Simulation summary

a-InGaZnO<sub>4</sub> at a low density of 4.75 g/cm³, Zn atom (bonded to 4 O; 2.79 Å from the defect) at interstitial H (charge -1; as a hydroxyl; nearest metals Zn at 2.6 Å, In at 2.7 Å, Ga at 2.7 Å, Zn at 2.8 Å and Ga at 2.9 Å) by LAK on r2SCAN geometries (remark: such values missed their lab check; a learned potential made the glass; metals trap two of the electrons, and in HSE06 such forms are almost never as stable as charge +1; includes a lasting rearrangement of the glass) → C_Q (e²qQ/h) of ⁶⁷Zn -11.0 MHz